DFT results

- a shorted capacitor of tetragonal (P4mm) BaTiO3 (001) between Pt(001) electrodes, 17 cation planes thick, ending in TiO2, at -1% biaxial strain, fcc Pt strained to fit the film, abrupt single-domain model, at the interface that the polarization points away from: r²SCAN+rVV10 (remark: not checked against measurements) density of atomic contacts across the interface between film-side O and electrode-side Pt 13.0 per nm², shortest O(film)–Pt(electrode) distance 2.11 Å, average O(film)–Pt(electrode) contact distance 2.11 Å, density of atomic contacts across the interface between film-side Ti and electrode-side Pt 26.0 per nm², shortest Ti(film)–Pt(electrode) distance 2.92 Å, average Ti(film)–Pt(electrode) contact distance 2.92 Å
- hydroxylated α-cristobalite SiO2(101) with 4.9 single silanols per nm², reaction O-GaMe2* + NH3 → O-GaMe(NH2)* + CH4 (co-reactant's ligand exchange; following O-H* + GaMe3 → O-GaMe2* + CH4; the grafted Ga is bonded to one O and one OH of the surface), cell cross-section 1.63 nm² parallel to the surface: ωB97M-V//r²SCAN+rVV10 (remark: not checked against measurements) ΔE_ads before reaction (negative if bound) -0.97 eV, reaction energy from separated reactants to separated products -0.27 eV, ΔE_rxn from the separated reactants to the separated products, at the most favourable site found -0.70 eV, reaction energy from separated reactants to adsorbed products, before desorption -0.42 eV, E_des (product) 0.15 eV
- low-density amorphous InGaZnO4 (5.53 g/cm³), Ga atom (bonded to 4 O; 2.90 Å from the defect) at interstitial H (charge -1; as a hydroxyl; nearest metals Zn at 2.4 Å, In at 2.5 Å, In at 2.5 Å, In at 2.6 Å and Ga at 2.9 Å): HSE06 on r²SCAN geometries (remark: such values missed their lab check; a learned potential made the glass; it may ionize in a larger cell; metals trap two of the electrons, and in HSE06 such forms are almost never as stable as charge +1) ⁷¹Ga quadrupole coupling C_Q (eQV_zz/h) -27.5 MHz
- gaseous OsOF2⁻, doublet, anion of: difluorooxoosmium: PBE0-D3(BJ)//ωB97X-D3(BJ) Eel(quartet) − Eel(doublet) 0.29 eV
- (011) twin boundary in C54 TiSi2 decorated with F interstitials, 0.88 solute atoms per square nanometre, a-axis shortest, c-axis longest: r²SCAN + Landauer transport (remark: this method missed its lab check on pure metals' clean boundaries; may not be converged) additional specific resistance due to the solute 0.272 fΩ m², areal resistance 1.10 fΩ m², average reflection probability R 40.1 %, Landauer conductance divided by cross-sectional area 0.3663 ×10¹⁵ S/m²
- O vacancy near the SiO2/Si0.75Ge0.25(001) interface, with Si0.75Ge0.25 strained to Si, 0.1 Å into the amorphous SiO2 from interface 1, total charge 0, reaction: Si-Si + H2 → Si-H + H-Si: RPBE + transition-state theory with a kT/h prefactor (remark: one path at one site in one model; not checked against measurements) log10(kf/s⁻¹) with zero-point energy correction at 125 °C -14.5, log10(kf/s⁻¹) with zero-point energy correction at 400 °C -3.0, log10 of the ZPE-corrected reverse rate constant in s⁻¹ at 125 °C -16.7, log10 of the ZPE-corrected reverse rate constant in s⁻¹ at 400 °C -4.4
- β-Si3N4 (P63/m), S on N's site, in its lowest form at each charge: DD-r²SCAN (remark: not checked against measurements) defect relaxation volume in charge state -3 at EF = E_VBM 2.5 Å^3, V_rel (q = -3, EF = CBM) -4.3 Å^3, rate of change of the formation energy with equibiaxial tensile strain in (001), charge -3, Fermi level at the top of the valence band 199 meV/%, lowest slope of formation energy vs. tensile strain among defect orientations, uniaxial stress along [100], charge -3, Fermi level at the valence band maximum -4 meV/%, formation energy change per unit tensile strain under [100] uniaxial stress, highest value over orientations, q = -3, EF at the valence band maximum 117 meV/%
- model 3 of the SiO2/Si(001) interface, Si dangling bond (backed by three Si, a centre of the Pb family) with added NH2 near the interface, depth in Si = 0.9 Å, relative to interface 1: HISS (remark: one site in one model; shallow levels aren't counted; a lower structure may be missing) defect charge stable across the Si bandgap 0.00 e
- wurtzite Al0.67Sc0.33N with Zn on 4.17% of the cation sites and O on 4.17% of the anion sites, fully relaxed Al30Sc16Zn2N46O2 supercell, one special quasi-random structure: r²SCAN+rVV10 (remark: this method missed its lab check) kt² 25.5 %
- SiH2(NMe2)2 adsorbed on bare monoclinic ZrO2(-111), undissociated, 0.75 molecules/nm²: r²SCAN+rVV10 shortest N_ads–Zr_surf bond distance 2.42 Å, shortest H_ads–Zr_surf bond distance 2.19 Å, shortest Si_ads–O_surf bond distance 1.77 Å, maximum change in Si–N bond length upon adsorption 0.156 Å, maximum change in Si–H bond length upon adsorption 0.059 Å, maximum change in C–N bond length upon adsorption 0.039 Å
- molybdenum (Im-3m), substrate-free layer, 0.67 nm thick, parallel to the (110) plane, slab of 3 atomic layers, ordered F adlayer (7.1 atoms/nm²) on the top surface, 300 K, transport along [1-1-1]: RPBE on rescaled r²SCAN geometries (remark: not checked against measurements) ballistic-limit G/W 8.47 G₀/nm, ballistic conductance per unit area 0.975 ×10¹⁵ S/m², ratio of ballistic conductance per cross-sectional area to that of the bulk 0.798, CRTA conductivity divided by the bulk value at identical τ 0.538, ballistic conductance normalized to the clean-film value in the same crystallographic direction 0.619
- gaseous InMe(OSiH3), name: methyl(siloxo)indium: ωB97M-V//ωB97X-D3(BJ) (remark: not checked against measurements) IE_v 7.87 eV, ionization energy (adiabatic) 6.73 eV, EA_vert 1.62 eV, adiabatic electron affinity (EA_a) 2.05 eV, E(neutral) − E(anion) at the anion's equilibrium geometry 2.37 eV
- anatase titanium dioxide, indium at the titanium position: r2SCAN (remark: the spin is unsure) number of unpaired electrons in the +1 charge state 0.0, number of unpaired electrons in the 0 charge state 1, number of unpaired electrons in the -1 charge state 0.0
- gaseous VCl3(NMe2): PBE0-D3(BJ) molecular dipole moment 4.50 D, energy of the highest occupied molecular orbital -7.41 eV, theoretical energy difference between the LUMO and the HOMO 3.83 eV, zero-point correction 226.5 kJ mol⁻¹, standard entropy S° at 298 K 439 J/(mol K), harmonic wavenumber of the strongest infrared band 490 1/cm
- reaction of RhCl3 with SiH4 to form Rh(SiH3)Cl2 and HCl in the gas phase: ωB97M-V//ωB97X-D3(BJ) (remark: not checked against measurements; DFT didn't confirm the whole path; a ground state's spin is unsure; part of the path wasn't followed, so the barrier may be higher) transition-state enthalpy at 298 K (relative to the separated reactants, triplet path) -37.9 kJ/mol
- a single Ni adatom on Si(100)-(2×1), with one Cl on each dimer atom: transition-state theory on r²SCAN+rVV10 (remark: this method missed its lab check on barriers; it lies within the top layers, so is no ordinary adatom) hopping rate per path in the easiest direction at 25 °C 1.3e-10 s⁻¹, hopping rate per path in the easiest direction at 100 °C 5.2e-06 s⁻¹, hopping rate per path in the easiest direction at 250 °C 0.90 s⁻¹, hopping rate per path in the easiest direction at 400 °C 730 s⁻¹
- isolated W atom on a single WS2 layer: HSE06+D3(BJ)//r²SCAN+rVV10 (remark: the same calculation in r2SCAN+rVV10 missed its lab check on metal adatoms; the adatom is metastable, as it's lower once it enters or rearranges the surface) energy of adsorption from the free atom (negative for stable adsorption) -1.567 eV
- Al2O3 (amorphous, 7.2 surface OH per nm²), surface Al atom (bonded to 4 O; 3.0 Å below the adsorbate-free surface's top heavy atom) beside reacted W(NtBu)2(NMe2)2 (turned into C12H31N4W (with H from the slab, on O)), coverage 0.45 × 10¹⁴ cm⁻²: PBEsol ΔSCF on r²SCAN+rVV10 geometries (remark: its lab check passed, but had no case like this; one small patch, and a learned potential made the glass; the surface is metastable, as it has a lower form; other products may be lower) Al 2p3/2 binding energy shift relative to the substrate peak 0.19 eV
- amorphous In-Ga-Zn oxide (In:Ga:Zn = 3:1:1), O atom (bonded to 1 In and 2 Ga at 1.83 to 2.14 Å), defect-free, quenched sample 2: LAK on r²SCAN geometries (remark: such values missed their lab check; a learned potential made the glass) nuclear quadrupole coupling constant C_Q of ¹⁷O 4.20 MHz
- InMe3 adsorbed on bare wurtzite ZnO(10-10), coverage 0.75 per nm², reacted: split into InC2H6 (on O) and CH3 (on Zn), 1 In-C bond opened: RPBE-D3//r²SCAN+rVV10 (remark: not checked against measurements; other products may be lower) reactive adsorption energy from the gas (negative if exothermic) -2.06 eV
- amorphous ternary oxide containing indium and zinc in a mole ratio of 1 to 3, O atom (of a hydroxyl; neighbours Zn at 1.98 Å (which has 4 O), In at 2.28 Å (5 O); H at 0.987 Å; 0.99 Å from the defect) at interstitial H (charge +1; as a hydroxyl; nearest metals Zn at 2.3 Å, In at 2.7 Å, Zn at 2.7 Å, Zn at 2.8 Å and In at 2.8 Å): r2SCAN (remark: not checked against measurements; a learned potential made the glass; without the cell's charged background, about 0.2 eV higher per unit of positive charge; with the core hole its sign may differ) initial-state O 1s core-level binding energy shift relative to the O average in the defect-free film 0.53 eV, O 1s binding energy shift in the initial-state approximation, relative to the same atom without the defect 0.87 eV
- 3C-silicon carbide (F-43m), fluorine at the carbon position, 3C polytype, charge +2, spin 1/2, about C3v symmetry, nucleus: C with 4 Si at 1.87 to 1.89 Å, 4.53 Å from the atom with the most spin, mean of 3 alike: PBEsol on HSE06 geometries (remark: probably depends on the cell's size) isotropic ¹³C hyperfine coupling constant 16.5 MHz, b(¹³C) (where A∥ = a + 2b) 0.25 MHz, spin density integrated over the atom's Voronoi cell 0.005 electrons
- reaction Me-amd* → CH3NC(CH2)NCH3* + H* on Si-terminated NiSi2(111), Me-amd: N,N'-dimethylacetamidinate: RPBE//rev-vdW-DF2 (remark: not checked against measurements) reaction energy with each species adsorbed separately 0.44 eV
- pristine Ru(0001), reaction [C5H7O2]* + Ru(cymene)(chd) → [C5H7O2]Ru(cymene)* + chd (Ru(cymene)(chd) = (1,3-cyclohexadiene)(p-cymene)ruthenium) at a full inhibitor layer of acetylacetone (enol) (bound by Hacac → C5H7O2* + ½ H2; 2.5 per nm²), lateral cell area 1.57 nm², under 10 Pa of gas: transition-state theory on r²SCAN+rVV10 (remark: not checked against measurements; from a constrained structure, not a true saddle; the products lie above the transition state; with estimated vibrations) log10 of the first-order pre-exponential factor for reaction of the adsorbed species in s⁻¹ at 250 °C 12.3, log10 of the surface reaction rate constant relative to the adsorbed state, k in s⁻¹, T = 250 °C -10.7